DFT results

With optB88-vdW, we obtain for SrTl3 (111) (space group Pm-3m) (16.9 Å film) (remark: doubtful: the cells may differ in a second way, such as a distortion that only some of them made, so their differences needn't come from the stated change) a work function of 3.4 eV.